Within ωB97M-V//ωB97X-D3(BJ), the gas-phase dissociative electron attachment e⁻ + Co(OAc) → Co⁻ + OAc (remark: not checked against measurements) is found to have a thermochemical threshold E_th(0 K) of 3.10 eV.

Within optB88-vdW//rev-vdW-DF2, C2H2 adsorbed on Al-terminated Al3Ta(110) (remark: the same calculation in rev-vdW-DF2 missed its lab check) is found to have a binding energy to the surface (negative if bound) of -1.75 eV and a formation energy w.r.t. CH4(g) + H2(g) of 2.68 eV.

A C atom (in C2H5; bonded to 2 H and C, and to Si of the surface) of reacted ZnEt2 (split into C2H5Zn (on Co and Si) and C2H5 (on Si)) on Si-terminated bare CoSi2(111) surface (outermost trilayer Si-Co-Si) (coverage 0.91 × 10¹⁴ cm⁻²) was studied in r²SCAN+rVV10 (remark: other products may be lower), where its length of the C–H bond equals 1.10 angstrom, its d_C-C equals 1.52 angstrom, its adsorbate–substrate bond distance d(C–Si) equals 1.91 angstrom and its z coordinate relative to the highest non-hydrogen atom of the slab without adsorbate equals 1.9 angstrom.

Within TASK on r²SCAN geometries, Tl-doped SiGe (F-43m, 7.3×10²⁰ cm⁻³, 3.12% of Ge sites substituted) (ordered-alloy model without spin-orbit coupling, periodic arrangement of neutral dopant atoms, undoped bulk r2SCAN cell dimensions) (remark: the same calculation in HSE06 missed its lab check) is found to have a theoretical shift in band-gap energy when the undoped host is given as many holes, balanced by a uniform negative background charge of 0.018 eV, an optical effective mass for the same hole doping modelled by a uniform neutralising background instead of dopants of 0.294 mₑ and an unscreened intraband plasma energy ħω_p of the undoped host cell charged with an equal number of holes in jellium of 1.85 eV.

Within HSE06 on r²SCAN geometries (VASP), substitutional Sc on the Si site at the (4,4) quadruple Shockley stacking fault on the (0001) plane in silicon carbide (SiC) (P63mc) (4H structure, Zhdanov symbol written toward the silicon face, -1 charge state, energy zero at its cubic site in the bulk on the lower-energy side of the polar stacking fault) (remark: not checked against measurements; uncertain by about 0.01 eV from the potential step across the fault) is found to have a relative energy of the site in a hexagonally stacked layer 0.9 Å from the fault centre towards the anion-terminated face of 0.370 eV and a site energy ΔE in a cubic stacking environment, 1.6 Å from the centre of the planar defect towards the cation-terminated face of 0.149 eV.

the gas-phase dissociative ionization e⁻ + Zn(OiPr)2 → Zn(OiPr) + OiPr⁺ (rearranged) + 2 e⁻ was studied in B2GP-PLYP-D3(BJ)//ωB97X-D3(BJ) (remark: not checked against measurements), where its thermochemical threshold E_th(0 K) equals 9.29 eV.

A Zr_Si center in beta-silicon nitride (charge -1, spin 1/2, about Cs symmetry, nucleus: Si with 4 N at 1.73 to 1.74 Å, 4.59 Å from the atom with the most spin) was studied in HSE, where its ∫(ρ↑ − ρ↓) dV over the atom's Voronoi cell equals 0.015 electrons, its site-projected net spin of s character (PAW sphere) equals 0.005 electrons, its net p-electron spin within the atom's projector augmented-wave sphere equals 0.008 electrons and its atomic d spin population ρ_d (PAW sphere) equals 0.001 electrons.

Within r²SCAN-D4/SMD//B3LYP-D4, the aqueous cleavage of the Si-O bond of Si(OSiH3)2(CH3)-OSiH3 (a cluster model of a low-k organosilicate) by H2O2 (keeping its O-O bond) (extra explicit waters: 3, etchant: 1 M, mechanism: associative) (remark: this method missed its lab check) is found to have a Gibbs energy change ΔG for forming the prereaction complex from the separated reactants at 25 °C of 29.4 kJ mol⁻¹, a relative Gibbs energy of the intermediate adduct (25 °C, separated reactants taken as zero) of 96.6 kJ mol⁻¹ and a relative Gibbs energy of the post-reaction complex (25 °C, separated reactants as zero) of 43.1 kJ mol⁻¹.

The reaction Al-N + H2O → Al-OH + H-N of one molecule with one Al-N bond in AlN (amorphous) (one reaction site selected for a low transition state, bond length 1.86 Å, 4 N on the attacked Al, 4 Al on the leaving N, angles to that bond at N of 86°, 107° and 162°) was studied in r²SCAN+rVV10 (remark: this method missed its lab check on reaction energies; a learned potential made the glass; other bonds change too; the search is unsure in glasses with a metal; the molecule falls apart with no barrier; the attacked bond doesn't fully break), where its reaction energy relative to the gas-phase molecule and the pristine glass (negative = exothermic) equals -1.63 eV.

A Zn atom (bonded to 4 O; 3.54 Å from the defect) at interstitial H (charge -1; as H on metal; nearest metals Ga at 1.5 Å, Zn at 2.2 Å, Zn at 2.3 Å, Zn at 2.9 Å and Zn at 3.4 Å) in amorphous gallium zinc oxide with an atomic Ga:Zn ratio of 1:2 was studied in r²SCAN (remark: not checked against measurements; a learned potential made the glass; usually not the lowest form at this charge; without the cell's charged background, about 0.2 eV higher per unit of positive charge; with the core hole its sign may differ), where its initial-state Zn 1s core-level binding energy shift relative to the Zn average in the defect-free film equals 0.05 eV and its Zn 1s binding energy shift in the initial-state approximation, relative to the same atom without the defect equals -0.03 eV.

the elementary step CHCO* + * → CHC* + O* on Mo(110) was studied in harmonic transition-state theory on r²SCAN+rVV10//rev-vdW-DF2 (remark: the same calculation in rev-vdW-DF2 missed its lab check on barriers), where its log₁₀ of the forward rate constant k_f (s⁻¹) at 200 °C equals 5.7, its log₁₀ of the forward rate constant k_f (s⁻¹) at 300 °C equals 7.0, its log₁₀ of the forward rate constant k_f (s⁻¹) at 400 °C equals 7.9 and its log10 of the reverse rate coefficient in s⁻¹ per surface site at 300 °C, for unit coverages of the reacting species equals -11.5.

CrB-type tantalum monoboride (c < a < b setting) was studied in PBEsol + Boltzmann transport with electron-phonon scattering (remark: the same calculation in r2SCAN missed its lab check on Hall coefficients for a constant mean free path), where its ordinary R_H at 295 K (H ∥ a, low-field limit, negative if electron-like) equals -5.18 ×10⁻¹⁰ m³/C, its weak-field ordinary Hall coefficient at 295 K with the magnetic field along the b axis equals -3.08 ×10⁻¹⁰ m³/C, its ordinary weak-field Hall coefficient at 295 K with the field along the c axis (negative for electron-like carriers) equals -7.97 ×10⁻¹⁰ m³/C, its direction-averaged ordinary low-field Hall coefficient R_H at 295 K (negative for electrons) equals -5.41 ×10⁻¹⁰ m³/C and its phonon-limited Hall mobility at 295 K from direction-averaged transport coefficients equals 65 cm²/(V s).

Within r²SCAN+rVV10, the reaction [C6H5N]H* + Mo(NMe2)4 → [C6H5N]Mo(NMe2)3* + HNMe2 (Mo(NMe2)4 = tetrakis(dimethylamido)molybdenum) at a full inhibitor layer of aniline (bound by aniline + OH* → C6H6N* + H2O; 4.5 per nm²), less one molecule per cell, on a-Al2O3 (7.2 OH/nm²) (1.11 nm² surface unit cell) (remark: not checked against measurements; an unconfirmed saddle; its electronic state is in doubt; one patch of a glass that a learned potential made; the slab has a lower form) is found to have a TS energy relative to separated reactants of 1.64 eV and an activation energy from the adsorbed state of 2.33 eV.

Within HSE, a V_Si center in α-quartz silica (P3221) (net magnetization 1 μB (q = -3), 0 μB (q = -4), metastable geometry for q = -3) (remark: an unsure charge correction; such values missed their lab check) is found to have a spectral width of the emission at T = 0 K (e⁻ capture, initial q = -3) of 0.69 eV and an emission FWHM at 0 K for hole capture in charge state -4 of 0.54 eV.

An O atom (bonded to C, and to Hf of the surface; accepting an H bond from O) of intact adsorbed acetylacetone (enol) on a-HfO2 (6.7 OH/nm²) (coverage 0.84 × 10¹⁴ cm⁻²) was studied in PBEsol ΔSCF on r²SCAN+rVV10 geometries (remark: not checked against measurements; one small patch, and a learned potential made the glass), where its ΔE_B(O 1s) vs. C-bound O in Hacac(g) equals -0.41 eV.

the elementary step CH3C(CH)OH* + * → CH3C(C)OH* + H* on Ir(211) was studied in rev-vdW-DF2 (remark: this method missed its lab check), where its energy barrier for the surface reaction from the adsorbed initial state equals 0.72 eV.

A Mo_B center in cubic boron nitride was studied in r²SCAN with HSE06 band edges (remark: less sure for a partly filled d or f shell; the host's gap may be too narrow), where its (0/+) CTL above the VBM equals 4.02 eV, its (0/+) CTL below the CBM equals 1.77 eV, its (-/0) CTL above the VBM equals 5.47 eV and its (-/0) CTL below the CBM equals 0.32 eV.

Within HISS, an Y_i center in c-silicon (net magnetization 1 μB (q = +2), 2 μB (q = +1)) (remark: the spin is unsure; such values missed their lab check) is found to have a Franck–Condon relaxation energy in charge state +2 after a vertical transition from charge state +1 of 0.07 eV, a Huang–Rhys factor S for relaxation in charge state +2 from the geometry of charge state +1 of 2.6, an effective phonon energy ħΩ in charge state +2, along the +2/+1 configuration coordinate of 28 meV, a Franck–Condon relaxation energy in charge state +1 after a vertical transition from charge state +2 of 0.07 eV, a Huang–Rhys factor S for relaxation in charge state +1 from the geometry of charge state +2 of 2.4 and an effective phonon energy ħΩ in charge state +1, along the +2/+1 configuration coordinate of 27 meV.

the reaction Al(CH3CH(CH2)CH3)F* → AlF* + CH3CH(CH2)CH3* on Al/Co-terminated CoAl(110) was studied in rev-vdW-DF2 (remark: this method puts whole depositions too far uphill), where its ΔE of reaction with adsorbates at infinite separation equals -0.27 eV.

the gas-phase dissociative ionization e⁻ + GeH3Ph → GeH2Ph⁺ + H + 2 e⁻ was studied in PBE0-D3(BJ)//ωB97X-D3(BJ) (remark: not checked against measurements), where its thermochemical threshold E_th(0 K) equals 10.15 eV.

Within ωB97M-V//ωB97X-D3(BJ) (ωB97X-V for some structures), the reactant complex of the gas-phase reaction Ru(cymene) + Si(OH)(NH2)3 → RuH(OSi(NH2)3)(cymene) (triplet; second reactant: a molecular model of a silanol on nitride; surface modeled: silicon nitride; cymene: p-cymene) (remark: not checked against measurements) is found to have a H(298 K) − ΣH(free reactants, 298 K) of -115.7 kJ mol⁻¹.

Within r²SCAN+rVV10//rev-vdW-DF2, the surface reaction Ru(acac)(CO)2(ads) → Ru(CO)2(ads) + acac(ads) on Ru(0001) (acac: acetylacetonate) (remark: this method puts whole depositions too far uphill) is found to have a ΔE of reaction with adsorbates at infinite separation of 0.02 eV.

the reaction Mo((CH3)3CN)2(N(CH3)2)N* → Mo((CH3)3CN)2N* + N(CH3)2* on Mo/N-terminated β-Mo2N(001) was studied in RPBE//rev-vdW-DF2 (remark: this method puts whole depositions too far uphill; the program warned about an electronic state), where its ΔE of reaction with adsorbates at infinite separation equals 0.13 eV.

Within RPBE//rev-vdW-DF2, the reaction AlH(Me-amd)* → Al(Me-amd)* + H* on Al-terminated RuAl(100) (Me-amd: N,N'-dimethylacetamidinate) is found to have an energy barrier for the surface reaction from the adsorbed initial state of 0.93 eV.